Computed values

Within r²SCAN, the (10-11) surface of TiO in P-62m is found to have a surface energy σ of 1.73 J/m2.
Within r²SCAN+rVV10, the (112) tetragonal SrGe2P2 surface in P42mc (remark: perhaps lowered by a distortion) is found to have a surface energy σ of 0.91 J/m2.
Within r²SCAN, the (031) orthorhombic In2K3Te4 surface in Pnnm is found to have a surface energy σ of 0.17 J/m2.
the (110) B2 RhFe surface was studied in r²SCAN, where its surface energy σ equals 2.09 J/m2.
the (10-17) rhombohedral Co2FeSc surface in R-3m was studied in r²SCAN, where its surface energy σ equals 2.32 J/m2.
The (001) surface of AcIr2Ga4 in Pnma was studied in r²SCAN, where its surface energy σ equals 1.25 J/m2.
The (113) surface of Al2SbP in P-4m2 was studied in r²SCAN, where its surface energy σ equals 0.79 J/m2.
Within r²SCAN+rVV10, the (011) surface of LaGeS3 in P21/c is found to have a surface energy σ of 0.55 J/m2.
Within r²SCAN, the (011) orthorhombic ordered Mg1.5Zn1.5Ga4 surface in Immm is found to have a surface energy σ of 0.69 J/m2.
Within r²SCAN, the (100) monoclinic FeHf3Si3 surface in C2/m is found to have a surface energy σ of 2.22 J/m2.
Within r²SCAN, the (001) surface of Cd2Sn2Sb3P in C2 is found to have a surface energy σ of 0.51 J/m2.
Within r²SCAN, the (10-13) surface of PbY4N3 in P63/mmc (remark: perhaps lowered by a distortion) is found to have a surface energy σ of 1.46 J/m2.
Within r²SCAN, the (0001) trigonal TaTi5C3 surface in P-3m1 is found to have a surface energy σ of 2.79 J/m2.
Within r²SCAN+rVV10, the (001) orthorhombic ZnLaBaTe3 surface in Pnma is found to have a surface energy σ of 0.37 J/m2.
the (130) orthorhombic Sc2LaSe4 surface in Cmcm was studied in r²SCAN, where its surface energy σ equals 0.53 J/m2.
the (001) orthorhombic AlMgLa3BaO8 surface in Amm2 was studied in r²SCAN, where its surface energy σ equals 1.15 J/m2.